According to PBEsol, titanium-site tantalum (TaTi) in A15 Ti3Pt (1 in 24) has a DOS within ~0.4 eV of EF of 1.145 states/eV per atom.
At the HSE06 level, Ba4ZnAl in P4/mmm shows a DOS within ~0.4 eV of EF of 0.769 states/eV per atom.
According to PBEsol, Ga3SiSn4Bi4 in Cm has a DOS within ~0.4 eV of EF of 0.506 states/eV per atom, a highest zone-center phonon frequency of the computed cell of 162.1 cm⁻¹ and a mixing energy relative to GaSnBi and SiSnBi in the I4mm structure of 3.431 meV atom⁻¹.
At the r2SCAN+SOC level, tin-site arsenic (AsSn) in ordered Ta0.5Nb0.5Sn2 in I4/mcm (1 in 16) shows a DOS within ~0.4 eV of EF of 0.509 states/eV per atom.
At the PBEsol level, tantalum-site rhenium (ReTa) (7-fold site) in Ta3B4 in Immm (1 in 15) shows a DOS within ~0.4 eV of EF of 0.296 states/eV per atom.
According to r2SCAN-L, HfTaNi6 in P-6m2 has a DOS within ~0.4 eV of EF of 0.460 states/eV per atom.
At the PBEsol level, tungsten-site ruthenium (RuW) in WAs2 in C2/m (1 in 12) shows a DOS within ~0.4 eV of EF of 0.386 states/eV per atom.
According to MS1, a neutral tin vacancy (VSn) in Ba4SrSn3O12 in Im-3m (40-atom cell) has a DOS within ~0.4 eV of EF of 0.899 states/eV per atom.
At the vdW-DF3-opt2 level, CoNi6Ge4 in P3m1 shows a DOS within ~0.4 eV of EF of 0.569 states/eV per atom.
According to r2SCAN+SOC, neutral boron at an interstitial site (B(i)) in CaPt2 in P6_3/mmc (36-atom cell) has a DOS within ~0.4 eV of EF of 0.502 states/eV per atom.
According to HSE06, Ba3LaS4 in P2/c has a DOS within ~0.4 eV of EF of 0.256 states/eV per atom.
At the r2SCAN level, a neutral In vacancy (site 1 of 7) in In7N2P2Sb3 in R3m (42-atom cell) shows a DOS within ~0.4 eV of EF of 0.178 states/eV per atom.
At the r2SCAN level, Y3Pt8Cu in Cm shows a DOS within ~0.4 eV of EF of 0.531 states/eV per atom.
At the r2SCAN+D3(BJ)-ATM level, a neutral O vacancy (next to 1 O) in Ag6TeO8 in R-3 (30-atom cell) shows a DOS within ~0.4 eV of EF of 0.437 states/eV per atom.
According to LDA, germanium-site aluminum (AlGe) in Cu2ZnGeS2Te2 in Fmm2 (1 in 4) has a DOS within ~0.4 eV of EF of 0.186 states/eV per atom.
At the r2SCAN level, CaScAu4Al2 in R-3m shows a DOS within ~0.4 eV of EF of 0.379 states/eV per atom.
At the r2SCAN level, La2PdGa10 in I4/mmm shows a DOS within ~0.4 eV of EF of 0.269 states/eV per atom.
At the LDA level, neutral antisite aluminum on the scandium sublattice (AlSc) in Sc2Ga2Al in P4/mbm (30-atom cell) shows a DOS within ~0.4 eV of EF of 0.495 states/eV per atom.
According to r2SCAN+SOC, Ta3WIr4 in Pmmm has a DOS within ~0.4 eV of EF of 0.618 states/eV per atom.
At the MS1 level, a neutral Zr vacancy in Zr2PtPdAl2 in P-6m2 (36-atom cell) shows a DOS within ~0.4 eV of EF of 0.605 states/eV per atom.
At the HSE06 level, oxygen-site nitrogen (N(O)) (site 2 of 2) in trirutile WV2O6 (8.33% N) shows a DOS within ~0.4 eV of EF of 0.000 states/eV per atom, a net μ_spin per cell of 7 Bohr magnetons and a maximum local spin moment of 1.637 Bohr magnetons.
According to MGGAC, MgNi4Al8 in C2/m has a DOS within ~0.4 eV of EF of 0.303 states/eV per atom.
At the HSE06 level, germanium-site arsenic (AsGe) in ordered Hf0.5Ti4.5Ge3 in P312 (1 in 12) shows a DOS within ~0.4 eV of EF of 0.454 states/eV per atom.
According to optB88-vdW, MgLa2Sn8 in P4/mmm has a DOS within ~0.4 eV of EF of 0.540 states/eV per atom.
According to HSE06, a neutral tantalum vacancy (VTa) (6-fold site) in Ta3InB2 in P6_3/mmc (36-atom cell) has a DOS within ~0.4 eV of EF of 0.278 states/eV per atom.
At the r2SCAN+D3(BJ) level, a neutral vanadium vacancy (Vac(V)) in VIr7 in Fm-3m (32-atom cell) shows a DOS within ~0.4 eV of EF of 0.800 states/eV per atom.
At the r2SCAN level, tantalum-site tellurium (TeTa) (site 1 of 2) in 4Hb-TaS2 in P6_3/mmc (8.33% Te) shows a DOS within ~0.4 eV of EF of 0.522 states/eV per atom.
At the LDA level, a neutral V-on-W antisite in V3W in Fm-3m (32-atom cell) (remark: doubtful: the average over energy may be far from the value at the Fermi level itself, and can even change the other way) shows a DOS within ~0.4 eV of EF of 1.394 states/eV per atom.
At the optB88-vdW level, Zr substituting for Nb (14-fold site) in Nb4W2Mo3 in P-3m1 (1 in 16) (remark: doubtful: the average over energy may be far from the value at the Fermi level itself, and can even change the other way) shows a DOS within ~0.4 eV of EF of 0.611 states/eV per atom.
According to HSE06, a neutral arsenic vacancy (VAs) (site 2 of 2) in In2Al2NAs3 in Amm2 (32-atom cell) has a DOS within ~0.4 eV of EF of 0.068 states/eV per atom.
According to r2SCAN+SOC, MgMoPt6 in P4/mmm has a DOS within ~0.4 eV of EF of 0.650 states/eV per atom.
According to rVV10, a neutral Se vacancy (site 5 of 6) in W3ReS2Se6 in Pm (24-atom cell) has a DOS within ~0.4 eV of EF of 0.212 states/eV per atom.